Relaxed structures from a DFT study of Co on Ga's site at the threading screw (c-type) dislocation in GaN (P63mc)

They can include metastable forms and reference structures, such as a clean host or a free molecule. Learned potentials proposed many of the starting structures, and made any amorphous part.

The defect in the dipole's cell (CoGa335N336, charge -1, net moment 3 μB), relaxed in r2SCAN:
672
Lattice="17.5781 -19.2567 2.5678 20.6375 19.2567 -2.5087 0 0 10.3674" pbc="T T T"
N 15.38 13.301 -1.402
N 16.966 10.534 -1.342
N 23.314 10.56 -1.299
N 24.896 13.326 -1.289
N 20.139 10.551 -1.243
N 18.546 13.313 -1.195
N 21.722 13.323 -1.162
N 20.114 16.084 -0.955
N 23.291 16.092 -0.992
Ga 13.75 8.701 -0.919
Ga 26.527 8.719 -0.878
Ga 15.346 11.457 -0.806
Ga 15.344 5.95 -0.657
Ga 24.93 5.979 -0.664
Ga 16.942 8.704 -0.684
Ga 23.333 8.724 -0.661
Ga 24.927 11.472 -0.728
Ga 20.137 8.717 -0.595
Ga 18.536 11.461 -0.622
Ga 21.732 11.469 -0.596
Ga 16.932 14.215 -0.584
Ga 18.542 5.963 -0.506
Ga 21.736 5.976 -0.505
Ga 20.125 14.214 -0.465
Ga 23.32 14.221 -0.51
N 4.248 3.24 -0.252
Ga 16.954 3.213 -0.323
Ga 20.146 3.224 -0.272
Ga 23.332 3.24 -0.334
Ga 18.51 16.962 -0.255
Ga 21.699 16.965 -0.23
Ga 12.197 0.461 0.023
Ga 15.385 0.467 -0.005
Ga 18.569 0.47 0.009
Ga 21.741 0.483 0.02
Ga 24.885 0.516 -0.002
N 32.825 3.221 -0.015
N 7.494 3.229 0.059
N 9.262 0.387 0.235
Ga 2.629 2.288 0.228
Ga 23.387 -2.262 0.384
Ga 5.825 2.286 0.352
Ga 34.435 2.267 0.37
N 28.249 -3.17 0.475
Ga 13.825 -2.285 0.485
N 9.051 5.95 0.502
N 31.217 5.962 0.486
Ga 26.567 -2.232 0.611
Co 31.219 2.219 0.6
N 29.496 3.236 0.73
N 10.619 8.704 0.693
N 29.654 8.731 0.746
Ga 24.983 -5.014 0.781
N 8.948 -3.148 0.779
N 10.737 3.214 0.808
Ga 32.858 4.991 0.839
N 7.43 -5.928 0.923
Ga 12.243 -5.026 0.911
Ga 10.633 -2.246 0.941
Ga 9.049 2.384 0.872
Ga 7.392 5.032 0.872
N 28.05 5.98 0.948
N 12.22 5.944 0.972
N 13.792 8.697 1.037
Ga 10.649 -7.776 1.146
Ga 26.569 -7.78 1.077
N 31.378 -3.163 1.124
Ga 8.985 7.78 1.148
N 26.481 8.736 1.077
N 15.391 11.44 1.147
Ga 28.153 -4.993 1.179
N 24.898 11.497 1.227
N 5.813 -3.166 1.317
Ga 29.696 5.018 1.35
N 15.371 5.92 1.3
N 24.898 5.957 1.29
N 16.964 8.687 1.27
N 23.313 8.721 1.293
N 18.554 11.463 1.331
Ga 29.74 -7.785 1.44
Ga 9.063 -4.988 1.366
N 13.799 3.137 1.44
N 26.471 3.176 1.358
Ga 10.581 5.024 1.39
N 18.55 5.933 1.449
N 21.728 5.948 1.45
N 20.138 8.706 1.358
N 21.726 11.48 1.357
N 16.978 14.224 1.369
N 23.309 14.252 1.445
Ga 7.479 -7.776 1.504
N 34.516 -3.168 1.502
Ga 29.74 -2.184 1.517
Ga 12.163 7.788 1.535
N 20.139 14.236 1.488
N 16.97 3.165 1.634
N 23.325 3.183 1.623
Ga 28.11 7.804 1.559
Ga 13.756 10.539 1.641
Ga 31.327 -5.026 1.668
N 7.161 -0.373 1.664
N 28.231 0.364 1.713
N 20.15 3.179 1.684
Ga 26.521 10.565 1.723
N 18.551 16.995 1.699
N 21.714 17.002 1.724
Ga 5.876 -5.034 1.787
N 1.02 -0.409 1.848
N 4.162 -0.391 1.805
N 32.865 -0.363 1.841
Ga 26.53 5.054 1.83
Ga 15.346 7.783 1.838
Ga 15.368 13.26 1.829
Ga 7.395 -2.255 1.891
N 36.06 -0.407 1.907
Ga 28.126 2.31 1.855
Ga 13.751 5.028 1.869
Ga 24.931 7.809 1.857
Ga 16.95 10.528 1.888
Ga 23.333 10.559 1.93
Ga 24.927 13.317 1.938
N 29.525 -0.268 2.043
N 12.25 0.29 1.978
N 15.413 0.394 1.951
N 18.588 0.418 1.965
N 21.773 0.425 1.977
N 24.973 0.415 1.962
Ga 18.544 7.791 1.998
Ga 21.739 7.804 2.006
Ga 20.139 10.547 1.987
Ga 18.541 13.288 2.033
Ga 32.896 -2.275 2.128
Ga 12.229 2.219 2.056
Ga 16.949 5.042 2.099
Ga 23.339 5.058 2.092
Ga 21.732 13.302 2.067
N 18.611 -16.024 2.246
Ga 4.246 -2.281 2.187
N 2.617 2.351 2.185
Ga 20.146 5.051 2.167
Ga 23.32 16.057 2.234
N 15.4 -16.033 2.299
N 17.016 -2.337 2.281
N 20.208 -2.326 2.265
N 23.413 -2.322 2.344
Ga 8.804 0.342 2.309
Ga 15.38 2.288 2.32
Ga 24.94 2.317 2.294
N 5.803 2.379 2.302
N 34.428 2.352 2.335
Ga 20.125 16.044 2.272
N 13.837 -2.362 2.436
Ga 18.564 2.3 2.401
Ga 21.752 2.309 2.402
N 16.999 -13.291 2.5
N 20.211 -13.285 2.509
N 18.613 -5.071 2.487
N 21.812 -5.063 2.535
N 18.607 -10.55 2.606
N 17.01 -7.813 2.632
N 20.212 -7.807 2.617
N 15.418 -5.081 2.587
N 26.647 -2.339 2.59
Ga 2.595 0.461 2.586
Ga 5.714 0.473 2.584
Ga 31.334 0.626 2.583
N 13.786 -13.288 2.653
N 23.424 -13.29 2.69
N 15.401 -10.552 2.685
N 21.815 -10.546 2.683
N 25.011 -5.05 2.737
Ga 17.006 -0.454 2.703
Ga 20.185 -0.445 2.707
Ga 23.376 -0.43 2.734
Ga 34.463 0.451 2.666
Ga 37.645 0.454 2.657
N 31.158 2.509 2.669
Ga 17.009 -16.975 2.795
N 13.811 -7.817 2.798
N 23.414 -7.8 2.754
Ga 13.845 -0.46 2.755
Ga 26.587 -0.421 2.751
N 8.963 2.27 2.829
N 7.421 5.059 2.826
N 32.844 5.096 2.801
N 25.016 -10.551 2.915
N 12.196 -10.54 2.914
N 12.232 -5.091 2.864
N 10.68 -2.422 2.901
N 26.602 -7.798 3.033
Ga 18.618 -3.202 2.98
Ga 21.807 -3.188 3.016
Ga 4.198 3.211 2.974
Ga 15.407 -14.233 3.118
Ga 18.602 -14.223 3.056
Ga 21.79 -14.221 3.145
N 10.609 -7.772 3.103
N 28.203 -5.06 3.138
Ga 15.444 -3.212 3.069
Ga 10.715 -0.536 3.108
N 9.031 7.766 3.106
Ga 17.012 -11.476 3.236
Ga 20.199 -11.467 3.238
Ga 17.028 -5.963 3.206
Ga 20.21 -5.952 3.183
Ga 25.007 -3.163 3.187
Ga 32.836 3.21 3.207
Ga 15.429 -8.724 3.343
Ga 18.613 -8.715 3.257
Ga 21.797 -8.707 3.322
Ga 23.394 -5.94 3.31
N 9.01 -4.992 3.327
Ga 7.375 3.179 3.271
N 29.618 5.063 3.308
Ga 13.823 -11.478 3.388
Ga 23.383 -11.467 3.401
N 29.786 -7.799 3.397
Ga 13.853 -5.978 3.387
Ga 12.302 -3.242 3.367
N 10.626 4.971 3.352
Ga 24.976 -8.709 3.536
N 7.433 -7.754 3.461
N 29.934 -2.473 3.461
N 12.204 7.752 3.493
N 28.062 7.804 3.517
Ga 12.237 -8.712 3.574
Ga 26.561 -5.947 3.601
N 31.417 -5.087 3.617
N 13.791 10.527 3.597
Ga 10.647 -11.48 3.688
Ga 10.655 -5.937 3.73
N 5.845 -4.981 3.745
Ga 28.2 -3.224 3.696
Ga 8.978 5.926 3.726
Ga 31.284 5.946 3.71
N 26.486 10.567 3.679
N 7.429 -2.173 3.85
N 27.947 2.252 3.81
N 13.796 4.985 3.827
N 26.461 5.045 3.788
N 15.377 7.763 3.794
N 24.895 7.804 3.812
N 16.967 10.533 3.841
N 15.381 13.297 3.781
Ga 9.063 -8.7 3.908
Ga 28.151 -8.711 3.865
Ga 29.64 3.213 3.87
Ga 10.572 8.701 3.921
N 20.14 10.55 3.941
N 23.313 10.562 3.884
N 24.895 13.329 3.895
Ga 29.75 -5.963 4.023
Ga 9.078 -3.168 3.983
N 12.241 2.177 4
Ga 10.564 3.138 4.001
N 23.304 5.039 4.046
N 18.553 7.778 3.951
N 21.725 7.794 3.959
Ga 29.702 8.717 3.972
N 18.549 13.309 3.987
N 21.722 13.322 4.021
N 32.992 -2.267 4.074
N 4.255 -2.233 4.143
Ga 29.751 -0.675 4.098
N 16.966 5.011 4.054
N 20.139 5.027 4.121
Ga 7.477 -5.933 4.151
N 24.871 2.283 4.246
Ga 12.153 5.932 4.199
Ga 28.108 5.975 4.182
N 20.117 16.082 4.228
N 23.292 16.092 4.191
N 15.382 2.247 4.274
Ga 13.75 8.7 4.264
Ga 26.521 8.728 4.307
Ga 31.393 -3.297 4.375
N 18.558 2.265 4.355
N 21.726 2.275 4.356
Ga 15.346 11.454 4.377
Ga 5.894 -3.178 4.541
N 2.645 0.501 4.538
N 5.848 0.534 4.517
Ga 15.344 5.95 4.526
Ga 24.925 5.984 4.518
Ga 16.942 8.703 4.5
Ga 23.331 8.726 4.523
Ga 24.925 11.475 4.456
N 31.323 0.432 4.575
N 34.501 0.487 4.618
N 37.674 0.492 4.612
Ga 26.512 3.251 4.585
Ga 20.136 8.716 4.588
Ga 18.536 11.459 4.562
Ga 21.731 11.469 4.587
Ga 16.935 14.208 4.599
Ga 34.522 -3.226 4.727
N 13.777 -0.509 4.712
N 16.977 -0.491 4.658
N 20.159 -0.482 4.661
N 23.315 -0.479 4.687
N 26.403 -0.483 4.711
Ga 13.743 3.2 4.662
Ga 18.542 5.963 4.678
Ga 21.734 5.977 4.679
Ga 20.126 14.213 4.718
Ga 23.32 14.221 4.674
N 17.001 -16.916 4.752
N 18.601 -3.227 4.936
Ga 7.504 -0.405 4.903
Ga 28.016 0.515 4.916
N 4.249 3.24 4.931
Ga 16.953 3.213 4.86
Ga 20.144 3.224 4.912
Ga 23.326 3.242 4.851
Ga 18.514 16.957 4.93
N 18.603 -14.175 5.011
N 15.394 -3.232 5.026
N 21.807 -3.222 4.973
Ga 32.888 -0.494 5.035
Ga 4.255 -0.45 5.038
Ga 21.701 16.965 4.954
N 15.402 -14.179 5.075
N 21.801 -14.167 5.099
N 20.214 -5.964 5.138
N 25.018 -3.217 5.148
Ga 1.052 -0.46 5.076
Ga 36.08 -0.471 5.132
N 10.464 -0.406 5.089
N 17.006 -11.443 5.19
N 20.209 -11.438 5.192
N 18.611 -8.704 5.21
N 17.007 -5.967 5.16
Ga 12.197 0.461 5.206
Ga 15.385 0.467 5.179
Ga 18.569 0.47 5.193
Ga 21.741 0.483 5.203
Ga 24.886 0.515 5.18
N 7.494 3.229 5.242
N 32.818 3.22 5.175
N 13.804 -11.438 5.343
N 15.406 -8.704 5.298
N 21.816 -8.704 5.277
N 13.797 -5.963 5.343
N 23.421 -5.963 5.267
N 12.168 -3.206 5.331
N 23.411 -11.449 5.355
N 9.262 0.388 5.419
Ga 2.629 2.288 5.412
Ga 15.4 -16.061 5.522
Ga 18.594 -16.052 5.474
N 12.199 -8.7 5.531
N 25.016 -8.718 5.493
Ga 17.009 -2.285 5.51
Ga 20.198 -2.278 5.492
Ga 5.825 2.286 5.536
N 10.605 -11.457 5.646
N 26.62 -5.959 5.56
Ga 23.387 -2.262 5.568
Ga 34.454 2.263 5.55
Ga 17.005 -13.306 5.728
Ga 20.19 -13.297 5.737
N 10.591 -5.935 5.69
Ga 18.612 -5.035 5.716
N 28.247 -3.176 5.654
Ga 13.826 -2.284 5.668
N 9.051 5.949 5.685
N 31.227 5.962 5.671
Ga 18.605 -10.547 5.835
N 28.198 -8.728 5.823
Ga 20.205 -7.788 5.847
Ga 15.427 -5.04 5.817
Ga 21.8 -5.028 5.763
Ga 26.568 -2.232 5.794
Ga 31.26 2.236 5.805
N 29.578 3.202 5.829
Ga 13.824 -13.303 5.876
Ga 23.375 -13.302 5.916
Ga 15.421 -10.549 5.914
Ga 21.792 -10.543 5.912
N 9.019 -8.697 5.865
Ga 17.018 -7.793 5.862
N 10.619 8.702 5.877
N 29.657 8.728 5.929
Ga 13.832 -7.794 6.028
Ga 23.391 -7.784 5.983
N 29.793 -5.955 5.981
Ga 24.983 -5.014 5.965
N 8.948 -3.146 5.963
N 10.737 3.213 5.992
Ga 32.869 5.01 6.034
Ga 24.978 -10.553 6.142
Ga 12.236 -10.548 6.141
N 7.43 -5.925 6.107
Ga 12.243 -5.025 6.095
Ga 10.634 -2.246 6.124
Ga 9.049 2.384 6.056
Ga 7.392 5.031 6.056
N 28.07 5.959 6.138
N 12.221 5.944 6.155
N 13.792 8.696 6.22
Ga 10.65 -7.773 6.33
Ga 26.568 -7.781 6.26
N 31.384 -3.171 6.306
Ga 8.985 7.779 6.332
N 26.488 8.728 6.263
N 15.392 11.437 6.331
Ga 28.152 -4.998 6.362
N 24.901 11.494 6.412
N 5.813 -3.165 6.501
N 26.506 3.168 6.543
Ga 29.718 4.994 6.52
N 15.371 5.919 6.484
N 24.906 5.952 6.474
N 16.965 8.685 6.454
N 20.139 8.704 6.542
N 23.316 8.719 6.477
N 18.555 11.461 6.515
N 21.727 11.478 6.541
Ga 29.74 -7.787 6.623
Ga 9.063 -4.987 6.55
N 13.8 3.136 6.624
Ga 10.581 5.024 6.574
N 18.552 5.932 6.633
N 21.731 5.946 6.634
N 16.981 14.217 6.553
N 23.31 14.251 6.629
Ga 7.478 -7.773 6.688
N 34.526 -3.178 6.682
Ga 29.733 -2.207 6.692
Ga 12.163 7.787 6.718
Ga 28.118 7.793 6.744
N 20.14 14.235 6.672
N 7.162 -0.372 6.848
N 16.972 3.165 6.818
N 23.335 3.182 6.807
Ga 13.756 10.537 6.825
Ga 31.328 -5.031 6.854
N 28.244 0.361 6.891
N 20.154 3.178 6.869
Ga 26.524 10.561 6.907
N 18.55 16.992 6.884
N 21.715 17.001 6.908
Ga 5.876 -5.033 6.971
N 1.023 -0.41 7.032
N 4.163 -0.391 6.988
N 32.888 -0.388 7.003
Ga 28.162 2.301 7.045
Ga 26.537 5.048 7.016
Ga 15.347 7.783 7.022
Ga 24.934 7.805 7.041
Ga 15.37 13.257 7.013
Ga 7.396 -2.254 7.074
N 36.069 -0.414 7.09
N 15.413 0.394 7.135
N 18.589 0.418 7.149
N 24.978 0.413 7.144
Ga 13.751 5.027 7.053
Ga 16.951 10.527 7.072
Ga 23.335 10.557 7.114
Ga 24.929 13.316 7.122
N 29.53 -0.296 7.214
N 12.251 0.289 7.162
N 21.775 0.425 7.161
Ga 12.23 2.218 7.24
Ga 18.545 7.79 7.182
Ga 21.74 7.803 7.19
Ga 20.141 10.545 7.171
Ga 18.543 13.286 7.217
Ga 32.907 -2.294 7.307
Ga 16.95 5.041 7.283
Ga 23.343 5.057 7.277
Ga 21.733 13.301 7.25
N 18.611 -16.023 7.43
Ga 4.247 -2.28 7.371
N 20.209 -2.326 7.448
N 2.62 2.351 7.368
Ga 20.148 5.05 7.351
Ga 23.32 16.057 7.418
N 15.4 -16.027 7.479
N 17.017 -2.337 7.465
N 23.413 -2.322 7.528
Ga 8.805 0.343 7.493
Ga 15.381 2.288 7.504
Ga 24.953 2.314 7.475
N 34.452 2.34 7.508
N 5.804 2.379 7.486
Ga 20.125 16.043 7.456
N 13.837 -2.362 7.62
Ga 18.566 2.3 7.585
Ga 21.757 2.309 7.586
N 17.001 -13.29 7.683
N 20.211 -13.285 7.692
N 18.613 -5.071 7.671
N 21.812 -5.063 7.718
N 13.79 -13.291 7.835
N 18.608 -10.549 7.789
N 17.01 -7.813 7.815
N 20.212 -7.807 7.801
N 15.418 -5.081 7.771
N 26.647 -2.341 7.773
Ga 34.474 0.441 7.849
Ga 2.597 0.461 7.769
Ga 5.715 0.473 7.768
Ga 31.375 0.52 7.838
Ga 37.649 0.452 7.841
N 31.257 2.397 7.788
N 23.424 -13.29 7.874
N 15.402 -10.553 7.869
N 21.815 -10.546 7.867
N 23.413 -7.801 7.938
N 25.01 -5.051 7.921
Ga 13.846 -0.46 7.939
Ga 17.007 -0.453 7.887
Ga 20.186 -0.445 7.89
Ga 23.379 -0.43 7.918
Ga 26.592 -0.423 7.936
Ga 17.01 -16.974 7.977
N 13.811 -7.817 7.982
N 12.232 -5.092 8.048
N 8.963 2.27 8.012
N 7.421 5.06 8.009
N 32.846 5.079 7.984
N 25.015 -10.552 8.099
N 12.198 -10.54 8.098
N 10.68 -2.422 8.084
Ga 18.603 -14.223 8.24
N 26.6 -7.802 8.217
Ga 18.618 -3.201 8.164
Ga 21.806 -3.188 8.2
Ga 4.199 3.211 8.157
Ga 15.412 -14.231 8.305
Ga 21.791 -14.221 8.329
N 10.609 -7.773 8.287
N 28.197 -5.072 8.32
Ga 15.444 -3.212 8.253
Ga 10.716 -0.536 8.292
N 9.031 7.767 8.29
Ga 17.013 -11.475 8.42
Ga 20.2 -11.467 8.422
Ga 18.613 -8.714 8.441
Ga 17.028 -5.963 8.389
Ga 20.21 -5.952 8.367
Ga 25.007 -3.163 8.37
Ga 32.871 3.189 8.411
Ga 15.429 -8.724 8.527
Ga 21.797 -8.707 8.506
Ga 23.393 -5.941 8.494
N 9.01 -4.993 8.511
Ga 7.375 3.179 8.454
N 10.627 4.971 8.536
N 29.638 4.992 8.486
Ga 13.824 -11.477 8.572
Ga 23.383 -11.468 8.585
N 7.434 -7.756 8.645
N 29.785 -7.802 8.58
Ga 13.853 -5.978 8.57
Ga 12.302 -3.243 8.551
N 29.923 -2.513 8.628
Ga 24.974 -8.712 8.72
N 12.204 7.752 8.677
N 28.071 7.784 8.7
Ga 12.237 -8.712 8.758
Ga 26.557 -5.953 8.786
N 31.418 -5.095 8.802
N 13.791 10.528 8.781
Ga 10.649 -11.48 8.874
Ga 10.655 -5.938 8.914
N 5.846 -4.982 8.929
Ga 28.191 -3.238 8.881
Ga 8.978 5.926 8.909
Ga 31.284 5.927 8.895
N 26.489 10.56 8.862
Ga 28.15 -8.713 9.049
N 7.429 -2.173 9.033
N 27.974 2.236 8.999
N 13.796 4.986 9.01
N 26.466 5.034 8.97
N 15.377 7.763 8.978
N 24.898 7.799 8.995
Ga 9.064 -8.702 9.092
N 18.553 7.779 9.135
N 21.726 7.794 9.143
Ga 10.573 8.701 9.104
Ga 29.749 -5.967 9.207
Ga 9.078 -3.168 9.167
N 12.242 2.177 9.184
Ga 10.564 3.138 9.184
Ga 29.669 3.167 9.168
N 16.967 5.012 9.238
N 23.307 5.038 9.23
Ga 29.703 8.71 9.157
Ga 7.478 -5.934 9.334
N 32.996 -2.285 9.253
N 4.255 -2.234 9.327
Ga 29.73 -0.726 9.274
N 20.14 5.027 9.304
N 24.878 2.28 9.425
Ga 12.154 5.933 9.382
Ga 28.121 5.95 9.363
N 15.383 2.247 9.458
N 18.559 2.265 9.539
N 21.729 2.275 9.539
Ga 31.392 -3.302 9.556
Ga 5.894 -3.178 9.725
N 2.644 0.5 9.722
N 5.848 0.534 9.7
N 16.977 -0.491 9.842
N 20.158 -0.482 9.844
N 31.296 0.332 9.752
N 34.492 0.48 9.803
N 37.672 0.49 9.795
Ga 13.743 3.2 9.846
Ga 26.523 3.242 9.769
N 17.008 -16.917 9.934
Ga 34.523 -3.232 9.911
N 13.776 -0.509 9.895
N 23.314 -0.479 9.87
N 26.397 -0.485 9.896
N 18.601 -3.227 10.12
Ga 7.504 -0.405 10.087
Ga 28.023 0.494 10.107
N 18.604 -14.175 10.195
N 15.393 -3.233 10.21
N 21.806 -3.222 10.157
Ga 4.254 -0.45 10.222
Ga 32.882 -0.505 10.233
N 15.404 -14.182 10.26
N 21.801 -14.167 10.283
N 17.006 -5.968 10.344
N 20.213 -5.964 10.321
N 25.018 -3.218 10.332
Ga 1.051 -0.461 10.26
Ga 36.075 -0.471 10.315
N 10.464 -0.406 10.273
N 17.006 -11.443 10.374
N 20.209 -11.438 10.376
N 18.61 -8.704 10.394
N 13.803 -11.444 10.527
N 23.411 -11.449 10.539
N 15.405 -8.706 10.481
N 21.816 -8.704 10.46
N 13.796 -5.965 10.527
N 23.421 -5.963 10.451
N 12.167 -3.207 10.515
Ga 15.41 -16.066 10.709
Ga 18.597 -16.052 10.658
N 12.198 -8.705 10.715
N 25.017 -8.718 10.677
N 26.621 -5.957 10.745
Ga 17.009 -2.285 10.694
Ga 20.197 -2.278 10.676
N 10.604 -11.472 10.831
Ga 17.006 -13.307 10.913
Ga 20.191 -13.297 10.921
N 10.591 -5.937 10.874
Ga 18.612 -5.036 10.9
Ga 21.8 -5.028 10.947
Ga 18.605 -10.547 11.019
N 9.02 -8.703 11.049
N 28.198 -8.728 11.007
Ga 17.017 -7.794 11.046
Ga 20.204 -7.788 11.031
Ga 15.426 -5.041 11.001
Ga 13.824 -13.309 11.065
Ga 23.375 -13.302 11.1
Ga 15.42 -10.552 11.098
Ga 21.792 -10.543 11.096
Ga 13.831 -7.796 11.212
Ga 23.391 -7.784 11.167
N 29.792 -5.954 11.164
Ga 12.234 -10.555 11.325
Ga 24.978 -10.552 11.326
